Calculated properties

crystal; symmetry; case; method; surface energy [J/m²]
Fe3Mn2; C2/m; (1 0 0) surface plane, 17.2 Å thick; PET-OMat-S (machine-learned potential); 2.7